Simulation summary

[rev-vdW-DF2] C15 CsBi2, point defect Sb_Bi, substitution level 1/16 (remark: doubtful: it includes the strain energy of another functional's geometry): ΔE_sub = 0.07 eV
[GGA-PBEsol] MnP-type PtSi, (0 1 0) face, 7.2 Å thin film: ⟨dNN⟩ = 2.372 Å, height difference between the highest and lowest nuclei in the film = 5.377 Å, shortest nearest-neighbor distance = 2.344 Å
[r²SCAN] ordered Sn0.5Si0.5O2 [P2], neutral point defect V_O (site 1 of 6), 36-atom cell, chemical potentials of the pure elements (remark: doubtful: it includes the strain energy of another functional's geometry): formation energy = 4.21 eV
[MACE-MPA-0 (machine-learned potential)] Sc3InGa2N6 [P3m1], S substituting for N (site 5 of 6), 1 in 24: ΔE_sub = 1.40 eV
[GGA-PBEsol] ZrCoH3 [Cmcm], (010) surface, 10.3 Å film: work function = 4.82 eV
[GGA-PBEsol] Si3GeSn2 [P3m1], neutral point defect Ge_Si (next to 3 Si and 1 Sn), 24-atom cell, chemical potentials of the pure elements: formation energy = -0.13 eV
[mBJ] LuSi2TaO8 [I-4], neutral point defect V_Si (site 1 of 2), supercell size: 24 atoms (remark: doubtful): calculated width of the largest electronic gap close to EF = 3.373 eV
[rSCAN] rutile (TiO2), (1 0 0) face, 4.6 Å thin film: EA = 4.82 eV [experiment: TiO2 (rutile, P42/mnm): electron affinity = 3.9 eV (approximate)]
[r²SCAN] ordered ZrSe1.5Te0.5 [Cm], two-dimensional (2D) nanosheet, 2 ML (remark: doubtful): D(E) averaged from about 0.2 eV below to about 0.2 eV above EF = 0.079 states/eV per atom
[MACE-MPA-0 (machine-learned potential)] Mn3Au3Sn2 [Amm2]: Debye temperature from elastic constants = 142.2 K
[PET-OMat-S (machine-learned potential)] CsRbSb2O6 [Fm-3m], point defect Tl_Rb, substitution level 1/4: ΔE_sub = 1.64 eV
[GGA-PBEsol] AgAl3 [Cmmm], point defect Ga_Al (next to 4 Ag and 8 Al), substitution level 1/24: unit cell dimension a = 5.642 Å, cell parameter along the b axis = 8.012 Å, lattice parameter c = 2.885 Å, mean dopant–neighbour distance over the 12 closest atoms = 2.857 Å, relative change in volume per atom = 0.074 %
[r²SCAN] Mg2Cd2HgTeSe4 [C2]: average volume per atom = 29.2 A^3/atom
[GGA-PBE] ZrTiCoSi2 [I-4m2], (1 0 0) face, 7.6 Å thin film: work function = 4.08 eV
[GGA-PBEsol] AgPt [P4/mmm] (remark: doubtful: the cell and its end members may not have kept one structure): enthalpy of mixing ΔH_mix with respect to pure Fm-3m platinum and Fm-3m silver = 61.30 meV atom⁻¹
[rev-vdW-DF2] rock-salt GeSe: unit cell dimension a = 5.627 Å, D_calc = 5.653 g/cm³, ⟨dNN⟩ = 2.813 Å, average bond length from Ge to its 6 closest atoms = 2.813 Å [experiment: a = 5.73 Å (high-temperature cubic B1); GeSe (Pnma): density = 5.6 g/cm³]
[GGA-PBE] HfNbAlC [P-3m1], Ge substituting for Al, 1 in 8: D(E) averaged from about 0.4 eV below to about 0.4 eV above EF = 0.342 states/eV per atom
[r²SCAN] stannite Cu2HgSiTe4 [I-42m]: calculated width of the largest electronic gap close to EF = 0.288 eV, calculated energy gap between occupied and unoccupied states = 0.288 eV
[HSE06@PBE] Cd3SeTe2 [P3m1], (11-20) face, 9.2 Å thin film: VBM depth below vacuum = 5.90 eV
[GGA-PBE] NaGaSe2 [I4/mcm]: E_form = -0.84 eV/atom
[DFT-LDA] SrTe, film, in (110) orientation,, ~9 Å thick, outermost Sr replaced by Ba: EA = 2.00 eV
[MACE-MPA-0 (machine-learned potential)] ScNbCo2Sb2 [R3m], (11-20) face, 4.2 Å thin film: specific surface energy = 1.40 J/m2
[HSE06@PBE] SnGeBi4Te8 [Cm], two-dimensional (2D) nanosheet, 1 ML: calculated minimum direct band gap = 0.783 eV
[GGA-PBEsol] HfZrCu [I4mm], (1 0 0) face, 9.5 Å thin film: work function = 3.66 eV